Simulation summary

When Zr$_{2}$Pd$_{2}$Sn [P4/mbm] is calculated with PBEsol, the bulk modulus is 147 GPa.
We ran MACE-MPA-0 (machine-learned potential) on KTi2PbO6 [C2/c] and found that its bulk modulus is 59 GPa.
We ran PBEsol on LiPd2Sb [Fm-3m] and found that its bulk modulus is 124 GPa.
We ran PBEsol on SiTe$_{3}$ [P4/mmm] and found that its bulk modulus is 58 GPa.
When Ti$_{6}$AlGa$_{2}$N$_{3}$ [C2/m] is calculated with PET-MAD-S 1.6 (machine-learned potential), the bulk modulus is 142 GPa.
As measured, Te (trigonal, P3121) has a bulk modulus of 22 GPa. When Te (tellurium) [Pm$\bar{3}$m] is calculated with vdW-DF2, the bulk modulus is 38 GPa.
We ran PBEsol on Mg$_{2}$AlTaO$_{6}$ [R3] (cell parameters taken from Mg$_{2}$ScTaO$_{6}$) and found that its bulk modulus is 124 GPa.
We ran PET-OMAD-S+D3(BJ) (machine-learned potential) on MgCd$_{3}$Zn$_{2}$S$_{6}$ [P3m1] (cell parameters taken from MgCd$_{3}$Zn$_{2}$Se$_{6}$) and found that its bulk modulus is 36 GPa.
We ran MACE-MPA-0 (machine-learned potential) on BePb$_{2}$SnTe$_{4}$ [P2/m] and found that its bulk modulus is 31 GPa.
Experimentally, Y3Ga5O12 (Ia-3d) has a bulk modulus of 175 GPa (garnet, single crystal, from measured elastic constants, Brillouin scattering). When Y3Ga5O12 [Ia-3d] is calculated with PBEsol, the bulk modulus is 169 GPa.
When HfS2 (P-3m1) is measured, the bulk modulus is 31.9 GPa. When 1T-HfS2 [P-3m1] is calculated with rev-vdW-DF2, the bulk modulus is 39 GPa.
We ran PET-MAD-S 1.6 (machine-learned potential) on TiAl$_{4}$ [I4/m] and found that its bulk modulus is 85 GPa.
We ran r²SCAN on Pb$_{2}$MgSTeSe [Cm] and found that its bulk modulus is 39 GPa.
We ran PET-OMat-S (machine-learned potential) on Nb$_{2}$W$_{4}$C$_{3}$N$_{3}$ [P3m1] and found that its bulk modulus is 341 GPa.
We ran PBEsol on Tl$_{4}$CdHgSi$_{2}$Se$_{8}$ [P$\bar{4}$2m] and found that its bulk modulus is 31 GPa.
When MnNi6Zn [P-6m2] is calculated with MACE-MPA-0 (machine-learned potential), the bulk modulus is 167 GPa.